First-principles data

Rb4Hf4Ge3O16 (Pc) | r²SCANh | calculated direct band gap: 4.81 eV | density: 4.68 g/cc | energy relative to competing phases: 22 meV per atom
WFeBaKO5F (C2) | r²SCAN+U | rigidity modulus: 55 GPa | Young's modulus: 143 GPa